r2SCAN meta-GGA run on SrMg2In3 (Cmcm) finished: imaginary dielectric function ε2 (interband only) at 0.5 eV = 49, imaginary dielectric function ε2 (interband only) at 0.75 eV = 42, imaginary dielectric function ε2 (interband only) at 1 eV = 41, imaginary dielectric function ε2 (interband only) at 1.25 eV = 48, imaginary dielectric function ε2 (interband only) at 1.5 eV = 40, imaginary dielectric function ε2 (interband only) at 2 eV = 28
r2SCAN meta-GGA run on LaZn2Ga5 (#71) finished: imaginary dielectric function ε2 (interband only) at 3 eV = 16, imaginary dielectric function ε2 (interband only) at 5 eV = 5.7
r2SCAN meta-GGA run on Mg3GaSn2 (#15) finished: imaginary dielectric function ε2 (interband only) at 0.5 eV = 120, imaginary dielectric function ε2 (interband only) at 0.75 eV = 68, imaginary dielectric function ε2 (interband only) at 1 eV = 45, imaginary dielectric function ε2 (interband only) at 1.25 eV = 40, imaginary dielectric function ε2 (interband only) at 1.5 eV = 37, imaginary dielectric function ε2 (interband only) at 2 eV = 33
r2SCAN meta-GGA run on ordered Nb3In0.25Al0.75 (#47) finished: imaginary dielectric function ε2 (interband only) at 0.5 eV = 125, imaginary dielectric function ε2 (interband only) at 0.75 eV = 57, imaginary dielectric function ε2 (interband only) at 1 eV = 34, imaginary dielectric function ε2 (interband only) at 1.25 eV = 33, imaginary dielectric function ε2 (interband only) at 1.5 eV = 29, imaginary dielectric function ε2 (interband only) at 2 eV = 27
r2SCAN meta-GGA run on full-Heusler Fe2MnGe finished: imaginary dielectric function ε2 (interband only) at 3 eV = 14, imaginary dielectric function ε2 (interband only) at 5 eV = 9.6
r2SCAN meta-GGA run on Pd3In2As (#63) finished: imaginary dielectric function ε2 (interband only) at 3 eV = 9.3, imaginary dielectric function ε2 (interband only) at 5 eV = 7.0
r2SCAN meta-GGA run on Ti2NbRh2Al5 (#127) finished: imaginary dielectric function ε2 (interband only) at 3 eV = 14, imaginary dielectric function ε2 (interband only) at 5 eV = 11
r2SCAN meta-GGA run on half-Heusler ErAuPb finished: imaginary dielectric function ε2 (interband only) at 0.5 eV = 9.6, imaginary dielectric function ε2 (interband only) at 0.75 eV = 12, imaginary dielectric function ε2 (interband only) at 1 eV = 12, imaginary dielectric function ε2 (interband only) at 1.25 eV = 14, imaginary dielectric function ε2 (interband only) at 1.5 eV = 22, imaginary dielectric function ε2 (interband only) at 2 eV = 32
r2SCAN meta-GGA run on Zr2Co2Au (#127) finished: imaginary dielectric function ε2 (interband only) at 3 eV = 18, imaginary dielectric function ε2 (interband only) at 5 eV = 7.8
r2SCAN meta-GGA run on Ba3Pt8Cu (#160) finished: imaginary dielectric function ε2 (interband only) at 0.5 eV = 37, imaginary dielectric function ε2 (interband only) at 0.75 eV = 27, imaginary dielectric function ε2 (interband only) at 1 eV = 20, imaginary dielectric function ε2 (interband only) at 1.25 eV = 21, imaginary dielectric function ε2 (interband only) at 1.5 eV = 24, imaginary dielectric function ε2 (interband only) at 2 eV = 22
r2SCAN meta-GGA run on SrPdCuZn (#160) finished: imaginary dielectric function ε2 (interband only) at 0.5 eV = 81, imaginary dielectric function ε2 (interband only) at 0.75 eV = 49, imaginary dielectric function ε2 (interband only) at 1 eV = 18, imaginary dielectric function ε2 (interband only) at 1.25 eV = 8.9, imaginary dielectric function ε2 (interband only) at 1.5 eV = 5.6, imaginary dielectric function ε2 (interband only) at 2 eV = 4.8
r2SCAN meta-GGA run on TaRh (#123) finished: imaginary dielectric function ε2 (interband only) at 0.5 eV = 36, imaginary dielectric function ε2 (interband only) at 0.75 eV = 22, imaginary dielectric function ε2 (interband only) at 1 eV = 17, imaginary dielectric function ε2 (interband only) at 1.25 eV = 15, imaginary dielectric function ε2 (interband only) at 1.5 eV = 15, imaginary dielectric function ε2 (interband only) at 2 eV = 27
r2SCAN meta-GGA run on Zr6IrC4 (Cmcm) finished: imaginary dielectric function ε2 (interband only) at 3 eV = 13, imaginary dielectric function ε2 (interband only) at 5 eV = 10
r2SCAN meta-GGA run on NiPt3 (Imm2) finished: imaginary dielectric function ε2 (interband only) at 0.5 eV = 147, imaginary dielectric function ε2 (interband only) at 0.75 eV = 83, imaginary dielectric function ε2 (interband only) at 1 eV = 53, imaginary dielectric function ε2 (interband only) at 1.25 eV = 35, imaginary dielectric function ε2 (interband only) at 1.5 eV = 31, imaginary dielectric function ε2 (interband only) at 2 eV = 21
r2SCAN meta-GGA run on ScCo3B (#221) finished: imaginary dielectric function ε2 (interband only) at 3 eV = 15, imaginary dielectric function ε2 (interband only) at 5 eV = 8.0
r2SCAN meta-GGA run on Sr5Pt2Ga5 (#12) finished: imaginary dielectric function ε2 (interband only) at 3 eV = 4.9, imaginary dielectric function ε2 (interband only) at 5 eV = 3.4